Q: What does r2SCAN give for an In atom (bonded to 5 O; to 6 O without the defect; 3.83 Å from the defect) at an O vacancy with one H 2.3 Å away (charge -1; as H on metal; the missing O was bonded to 1 In and 3 Zn; the metals nearest to the vacant site are In at 1.5 Å, Zn at 1.7 Å, Zn at 1.9 Å, Zn at 2.4 Å and Zn at 3.4 Å) in a-In-Zn-O (cation ratio In:Zn = 1:1) (remark: not checked against measurements; a learned potential made the glass; it may ionize in a larger cell; metals trap two of the electrons, and in HSE06 such forms are almost never as stable as charge +1; without the cell's charged background, about 0.2 eV higher per unit of positive charge; with the core hole its sign may differ)?
A: The initial-state In 1s core-level shift (CLS) from the mean In binding energy in the defect-free film is 0.15 eV and the initial-state In 1s core-level shift (CLS) from the same atom's binding energy in the pristine structure is 0.34 eV.

Task: estimate the r2SCAN result for an In atom (bonded to 5 O; to 6 O without the defect; 2.99 Å from the defect) at interstitial H (charge -1; as a hydroxyl; nearest metals Zn at 2.3 Å, In at 2.5 Å, Zn at 2.5 Å, In at 2.7 Å and In at 3.0 Å) in non-crystalline In–Ga–Zn oxide with [In]:[Ga]:[Zn] = 3:1:1 (remark: not checked against measurements; a learned potential made the glass; metals trap two of the electrons, and in HSE06 such forms are almost never as stable as charge +1; without the cell's charged background, about 0.2 eV higher per unit of positive charge; with the core hole its sign may differ).
Answer: initial-state In 1s core-level shift (CLS) from the mean In binding energy in the defect-free film -0.07 eV and initial-state In 1s core-level shift (CLS) from the same atom's binding energy in the pristine structure -0.12 eV